{"formula": "Sr:Hf0.5Zr0.5O2 in the antipolar Pbca phase, 6.25 cation% Sr, with compensating V_O on 3.12% of O sites", "case": "clamped to the polar phase's (001) plane at +2% biaxial strain, in its own lowest orientation, one quasi-random Hf15Zr15Sr2O62 cell", "xc": "HSE06 on r²SCAN+rVV10 geometries", "remark": "not checked against measurements", "energy relative to the polar Pca21 film [meV per formula unit]": -26.4}